First-principles data

When a gallium dangling bond back-bonded to three arsenic atoms near the interface of Al2O3 with the (110) surface of In0.5Ga0.5As (0.8 Å into the In0.5Ga0.5As from interface 2, the lower (110) face of In0.5Ga0.5As against Al2O3) is calculated with r2SCAN (remark: one site in one model; the same calculation in HSE06 failed its lab check on Si and SiC), the effective correlation energy U_eff at charge state 0 is 0.08 eV.
We ran DD-PBE0 on O_i in a-Ga2O3 (at a site where it rests at charge 0 as a peroxide ion, with O bonded to Ga at 1.97 Å, Ga at 1.98 Å, and O bonded to Ga at 1.94 Å, Ga at 1.95 Å) (remark: a learned potential made the glass; not checked against measurements, and a related check on crystals missed; a single hole may be bound too weakly; one site in one model) and found that its effective electron–electron correlation energy U is -0.63 eV.